an isolated pair of neutral Na and Ba atoms (lowest electronic state found, relative to the separate atoms) was studied in scalar-relativistic LDA (remark: not checked against measurements), where its potential energy of interaction with the atoms 3 Å apart equals -0.050 eV, its potential energy of interaction with the atoms 3.25 Å apart equals -0.322 eV and its potential energy of interaction with the atoms 3.5 Å apart equals -0.451 eV.

a single gas-phase pair of neutral Sn and La atoms (lowest electronic state found, relative to the separate atoms) was studied in scalar-relativistic MP2 (remark: not checked against measurements), where its potential energy of interaction with the atoms 1.6 Å apart equals 31.83 eV, its potential energy of interaction with the atoms 2.2 Å apart equals 0.919 eV, its potential energy of interaction with the atoms 2.4 Å apart equals -1.121 eV and its potential energy of interaction with the atoms 2.6 Å apart equals -2.116 eV.

Within scalar-relativistic CCSD(T), a single gas-phase pair of neutral Ti and Sr atoms (lowest electronic state found, relative to the separate atoms) (remark: not checked against measurements) is found to have a potential energy of interaction with the atoms 0.4 Å apart of 2772.9 eV, a potential energy of interaction with the atoms 0.45 Å apart of 1965.6 eV, a potential energy of interaction with the atoms 0.5 Å apart of 1442.6 eV, a potential energy of interaction with the atoms 0.6 Å apart of 839.2 eV, a potential energy of interaction with the atoms 0.7 Å apart of 514.2 eV and a potential energy of interaction with the atoms 0.8 Å apart of 321.3 eV.

a single gas-phase pair of neutral C and Sb atoms (lowest electronic state found, relative to the separate atoms) was studied in scalar-relativistic Hartree-Fock (remark: not checked against measurements), where its potential energy of interaction with the atoms 1.8 Å apart equals -1.020 eV.

an isolated pair of neutral Ti and Pd atoms (lowest electronic state found, relative to the separate atoms) was studied in scalar-relativistic ωB97M-V (remark: not checked against measurements), where its potential energy of interaction with the atoms 0.6 Å apart equals 974.1 eV, its potential energy of interaction with the atoms 0.7 Å apart equals 543.6 eV, its potential energy of interaction with the atoms 0.8 Å apart equals 311.0 eV, its potential energy of interaction with the atoms 0.9 Å apart equals 184.8 eV, its potential energy of interaction with the atoms 1 Å apart equals 113.1 eV and its potential energy of interaction with the atoms 1.1 Å apart equals 69.91 eV.

a single gas-phase pair of neutral Cd and Au atoms (lowest electronic state found, relative to the separate atoms) was studied in scalar-relativistic CCSD(T) (remark: not checked against measurements), where its potential energy of interaction with the atoms 0.9 Å apart equals 487.1 eV, its potential energy of interaction with the atoms 1 Å apart equals 311.1 eV, its potential energy of interaction with the atoms 1.1 Å apart equals 202.0 eV, its potential energy of interaction with the atoms 1.2 Å apart equals 132.4 eV, its potential energy of interaction with the atoms 1.3 Å apart equals 87.35 eV and its potential energy of interaction with the atoms 1.4 Å apart equals 57.30 eV.

Within scalar-relativistic PBE0, a single gas-phase pair of neutral F and Br atoms (lowest electronic state found, relative to the separate atoms) (remark: not checked against measurements) is found to have a potential energy of interaction with the atoms 0.15 Å apart of 10462.7 eV, a potential energy of interaction with the atoms 0.2 Å apart of 6059.1 eV, a potential energy of interaction with the atoms 0.25 Å apart of 3886.3 eV, a potential energy of interaction with the atoms 0.3 Å apart of 2560.6 eV, a potential energy of interaction with the atoms 0.35 Å apart of 1739.2 eV and a potential energy of interaction with the atoms 0.4 Å apart of 1217.9 eV.

Within scalar-relativistic MP2, a single gas-phase pair of neutral Ca and V atoms (lowest electronic state found, relative to the separate atoms) (remark: not checked against measurements; less sure, as one determinant describes the pair poorly) is found to have a potential energy of interaction with the atoms 1.6 Å apart of 5.776 eV, a potential energy of interaction with the atoms 1.8 Å apart of 2.837 eV, a potential energy of interaction with the atoms 2 Å apart of 1.636 eV and a potential energy of interaction with the atoms 2.2 Å apart of 1.043 eV.

a single gas-phase pair of neutral In and Tl atoms (lowest electronic state found, relative to the separate atoms) was studied in scalar-relativistic r2SCAN (remark: not checked against measurements; lacks spin-orbit coupling, which matters here), where its potential energy of interaction with the atoms 2 Å apart equals 3.629 eV, its potential energy of interaction with the atoms 2.2 Å apart equals 0.669 eV, its potential energy of interaction with the atoms 2.4 Å apart equals -0.594 eV and its potential energy of interaction with the atoms 2.6 Å apart equals -1.063 eV.

Within scalar-relativistic ωB97M-V, a single gas-phase pair of neutral Cd and Re atoms (lowest electronic state found, relative to the separate atoms) (remark: not checked against measurements; lacks spin-orbit coupling, which matters here) is found to have a potential energy of interaction with the atoms 1.1 Å apart of 171.7 eV, a potential energy of interaction with the atoms 1.2 Å apart of 112.2 eV, a potential energy of interaction with the atoms 1.3 Å apart of 74.66 eV, a potential energy of interaction with the atoms 1.4 Å apart of 50.58 eV, a potential energy of interaction with the atoms 1.5 Å apart of 34.78 eV and a potential energy of interaction with the atoms 1.6 Å apart of 23.91 eV.

a homonuclear pair of neutral tantalum atoms in isolation (lowest electronic state found, relative to the separate atoms) was studied in scalar-relativistic ωB97M-V (remark: not checked against measurements), where its potential energy of interaction with the atoms 0.4 Å apart equals 10116.8 eV, its potential energy of interaction with the atoms 0.45 Å apart equals 7051.3 eV, its potential energy of interaction with the atoms 0.5 Å apart equals 4959.2 eV, its potential energy of interaction with the atoms 0.6 Å apart equals 2517.8 eV, its potential energy of interaction with the atoms 0.7 Å apart equals 1344.6 eV and its potential energy of interaction with the atoms 0.8 Å apart equals 755.0 eV.

Within scalar-relativistic r2SCAN, a single gas-phase pair of neutral H and Ca atoms (lowest electronic state found, relative to the separate atoms) (remark: not checked against measurements) is found to have a potential energy of interaction with the atoms 0.6 Å apart of 42.14 eV, a potential energy of interaction with the atoms 0.7 Å apart of 26.30 eV, a potential energy of interaction with the atoms 0.8 Å apart of 16.98 eV, a potential energy of interaction with the atoms 0.9 Å apart of 11.12 eV, a potential energy of interaction with the atoms 1 Å apart of 7.182 eV and a potential energy of interaction with the atoms 1.1 Å apart of 4.385 eV.

a single gas-phase pair of neutral N and Ag atoms (lowest electronic state found, relative to the separate atoms) was studied in scalar-relativistic PBE0 (remark: not checked against measurements), where its potential energy of interaction with the atoms 0.15 Å apart equals 10778.5 eV, its potential energy of interaction with the atoms 0.2 Å apart equals 6306.4 eV, its potential energy of interaction with the atoms 0.25 Å apart equals 3936.5 eV, its potential energy of interaction with the atoms 0.3 Å apart equals 2570.0 eV, its potential energy of interaction with the atoms 0.35 Å apart equals 1754.4 eV and its potential energy of interaction with the atoms 0.4 Å apart equals 1248.1 eV.

Within scalar-relativistic ωB97M-V, a single gas-phase pair of neutral I and Ta atoms (lowest electronic state found, relative to the separate atoms) (remark: not checked against measurements) is found to have a potential energy of interaction with the atoms 0.4 Å apart of 8369.9 eV, a potential energy of interaction with the atoms 0.45 Å apart of 5776.9 eV, a potential energy of interaction with the atoms 0.5 Å apart of 4120.8 eV, a potential energy of interaction with the atoms 0.6 Å apart of 2252.1 eV, a potential energy of interaction with the atoms 0.7 Å apart of 1287.9 eV and a potential energy of interaction with the atoms 0.8 Å apart of 762.6 eV.

Within scalar-relativistic MP2, a single gas-phase pair of neutral Li and B atoms (lowest electronic state found, relative to the separate atoms) (remark: not checked against measurements) is found to have a potential energy of interaction with the atoms 1.2 Å apart of 3.774 eV, a potential energy of interaction with the atoms 1.3 Å apart of 2.291 eV, a potential energy of interaction with the atoms 1.4 Å apart of 1.190 eV, a potential energy of interaction with the atoms 1.5 Å apart of 0.400 eV, a potential energy of interaction with the atoms 1.6 Å apart of -0.137 eV and a potential energy of interaction with the atoms 1.8 Å apart of -0.830 eV.

a single gas-phase pair of neutral P and Rh atoms (lowest electronic state found, relative to the separate atoms) was studied in scalar-relativistic PBE0 (remark: not checked against measurements), where its potential energy of interaction with the atoms 0.2 Å apart equals 11990.5 eV, its potential energy of interaction with the atoms 0.25 Å apart equals 7350.4 eV, its potential energy of interaction with the atoms 0.3 Å apart equals 4846.9 eV, its potential energy of interaction with the atoms 0.35 Å apart equals 3376.4 eV, its potential energy of interaction with the atoms 0.4 Å apart equals 2383.5 eV and its potential energy of interaction with the atoms 0.45 Å apart equals 1701.3 eV.

a single gas-phase pair of neutral Co and Sn atoms (lowest electronic state found, relative to the separate atoms) was studied in scalar-relativistic LDA (remark: not checked against measurements), where its potential energy of interaction with the atoms 1.3 Å apart equals 36.35 eV, its potential energy of interaction with the atoms 1.4 Å apart equals 21.68 eV, its potential energy of interaction with the atoms 1.5 Å apart equals 12.42 eV, its potential energy of interaction with the atoms 1.6 Å apart equals 6.462 eV, its potential energy of interaction with the atoms 1.8 Å apart equals -0.204 eV and its potential energy of interaction with the atoms 2 Å apart equals -2.869 eV.

Within scalar-relativistic r2SCAN, a single gas-phase pair of neutral As and Cd atoms (lowest electronic state found, relative to the separate atoms) (remark: not checked against measurements) is found to have a potential energy of interaction with the atoms 0.7 Å apart of 755.1 eV, a potential energy of interaction with the atoms 0.8 Å apart of 467.0 eV, a potential energy of interaction with the atoms 0.9 Å apart of 290.0 eV, a potential energy of interaction with the atoms 1 Å apart of 179.0 eV, a potential energy of interaction with the atoms 1.1 Å apart of 111.6 eV and a potential energy of interaction with the atoms 1.2 Å apart of 70.52 eV.

a single gas-phase pair of neutral S and Zn atoms (lowest electronic state found, relative to the separate atoms) was studied in scalar-relativistic LDA (remark: not checked against measurements), where its potential energy of interaction with the atoms 1.1 Å apart equals 38.72 eV, its potential energy of interaction with the atoms 1.2 Å apart equals 23.99 eV, its potential energy of interaction with the atoms 1.3 Å apart equals 14.21 eV, its potential energy of interaction with the atoms 1.4 Å apart equals 7.718 eV, its potential energy of interaction with the atoms 1.5 Å apart equals 3.479 eV and its potential energy of interaction with the atoms 1.6 Å apart equals 0.794 eV.

Within scalar-relativistic ωB97M-V, a single gas-phase pair of neutral S and I atoms (lowest electronic state found, relative to the separate atoms) (remark: not checked against measurements) is found to have a potential energy of interaction with the atoms 0.6 Å apart of 918.4 eV, a potential energy of interaction with the atoms 0.7 Å apart of 553.5 eV, a potential energy of interaction with the atoms 0.8 Å apart of 346.5 eV, a potential energy of interaction with the atoms 0.9 Å apart of 227.9 eV, a potential energy of interaction with the atoms 1 Å apart of 154.1 eV and a potential energy of interaction with the atoms 1.1 Å apart of 105.4 eV.

Within scalar-relativistic LDA, a single gas-phase pair of neutral Os and Pt atoms (lowest electronic state found, relative to the separate atoms) (remark: not checked against measurements) is found to have a potential energy of interaction with the atoms 1 Å apart of 306.2 eV.

a single gas-phase pair of neutral B and Ta atoms (lowest electronic state found, relative to the separate atoms) was studied in scalar-relativistic PBE0 (remark: not checked against measurements), where its potential energy of interaction with the atoms 0.15 Å apart equals 10707.3 eV, its potential energy of interaction with the atoms 0.2 Å apart equals 5893.2 eV, its potential energy of interaction with the atoms 0.25 Å apart equals 3575.3 eV, its potential energy of interaction with the atoms 0.3 Å apart equals 2328.5 eV, its potential energy of interaction with the atoms 0.35 Å apart equals 1579.6 eV and its potential energy of interaction with the atoms 0.4 Å apart equals 1098.1 eV.

Within scalar-relativistic MP2, a single gas-phase pair of neutral Ne and Re atoms (lowest electronic state found, relative to the separate atoms) (remark: not checked against measurements; lacks spin-orbit coupling, which matters here) is found to have a potential energy of interaction with the atoms 2.6 Å apart of 0.332 eV, a potential energy of interaction with the atoms 2.8 Å apart of 0.183 eV, a potential energy of interaction with the atoms 3 Å apart of 0.096 eV and a potential energy of interaction with the atoms 3.25 Å apart of 0.038 eV.

Within scalar-relativistic Hartree-Fock, a single gas-phase pair of neutral Au and Bi atoms (lowest electronic state found, relative to the separate atoms) (remark: not checked against measurements) is found to have a potential energy of interaction with the atoms 1 Å apart of 417.6 eV and a potential energy of interaction with the atoms 1.1 Å apart of 270.1 eV.